{"formula": "the reaction NiCl* + H* → Ni* + HCl* on Ni/Si-terminated NiSi(111)", "xc": "rev-vdW-DF2", "nickel-chlorine distance in the activated complex (bond being broken) [Å]": 4.55, "length of the forming Cl-H bond in the transition state [Å]": 1.62, "magnitude of the TS imaginary frequency with the slab atoms held fixed [1/cm]": 772, "net Bader charge of the adsorbate at the transition state [e]": -0.68, "ZPVE correction to the forward barrier height [eV]": -0.11}
{"formula": "conversion of adsorbed Ni(tmeda)Cl2 and adsorbed AlI3 to adsorbed Ni(tmeda)Cl and adsorbed AlClI3 on the Al/Ni termination of NiAl(110)", "case": "tmeda: tetramethylethylenediamine", "xc": "rev-vdW-DF2", "remark": "the saddle is mainly another motion than the bond's breaking; further bonds break past the saddle", "nickel-chlorine distance in the activated complex (bond being broken) [Å]": 2.41, "length of the forming Cl-Al bond in the transition state [Å]": 3.50, "magnitude of the TS imaginary frequency with the slab atoms held fixed [1/cm]": 6, "net Bader charge of the adsorbate at the transition state [e]": -0.73, "ZPVE correction to the forward barrier height [eV]": -0.01}
{"formula": "conversion of adsorbed NiCl2 and adsorbed SiH3 into adsorbed NiCl and adsorbed SiH3Cl on Si-terminated NiSi2(111)", "xc": "rev-vdW-DF2", "remark": "the saddle is only one stage's, and another may be higher; DFT didn't follow the whole path", "nickel-chlorine distance in the activated complex (bond being broken) [Å]": 2.23, "length of the forming Cl-Si bond in the transition state [Å]": 2.42, "magnitude of the TS imaginary frequency with the slab atoms held fixed [1/cm]": 162, "net Bader charge of the adsorbate at the transition state [e]": -0.71, "ZPVE correction to the forward barrier height [eV]": 0.01}
{"formula": "the reaction Ni(tmeda)Cl2* → Ni(tmeda)Cl* + Cl* on Ni-terminated δ-Ni2Si(100) (axes b < a < c)", "case": "tmeda: tetramethylethylenediamine", "xc": "rev-vdW-DF2", "nickel-chlorine distance in the activated complex (bond being broken) [Å]": 3.02, "magnitude of the TS imaginary frequency with the slab atoms held fixed [1/cm]": 45, "net Bader charge of the adsorbate at the transition state [e]": -0.24, "ZPVE correction to the forward barrier height [eV]": -0.04}
{"formula": "NiCl* + * → Ni* + Cl* on Ni(111), with * a surface site", "xc": "rev-vdW-DF2", "nickel-chlorine distance in the activated complex (bond being broken) [Å]": 2.77, "magnitude of the TS imaginary frequency with the slab atoms held fixed [1/cm]": 37, "net Bader charge of the adsorbate at the transition state [e]": -0.32, "ZPVE correction to the forward barrier height [eV]": -0.01}